Computed values

Strontium incorporated on the lanthanum sublattice (Sr_La) in LaIr2Zn2B in No. 123 (1 out of 4) was studied in r2SCAN meta-GGA, where its DOS within ~0.4 eV of EF equals 0.290 states/eV per atom. Within BLYP, a neutral In-on-Sc antisite in ScInAl in P-6m2 (36-atom cell) is found to have a DOS within ~0.4 eV of EF of 0.469 states/eV per atom. Ta2Co in No. 140 was studied in DFT-LDA, where its DOS within ~0.4 eV of EF equals 0.930 states/eV per atom. Within HSE06 hybrid DFT, Fe3Pd4Co in No. 139 is found to have a DOS within ~0.4 eV of EF of 0.357 states/eV per atom, a DOS spin polarization near EF of -46.59 % and a maximum spin magnetic moment on a single atom of 3.570 Bohr magnetons.